- N_O-H complex near the amorphous Al2O3/bixbyite In2O3(001) interface, 2.5 Å past interface 1 into the bixbyite In2O3: HSE06 hybrid DFT (remark: one site in one model; a metastable level; the passivant doesn't stay bonded at the defect; includes a wider rearrangement of the stack; an unsure charge correction; its depth differs with its charge; this method missed its lab check) transition level above valence band of bixbyite In2O3 (+5/+4) 2.21 eV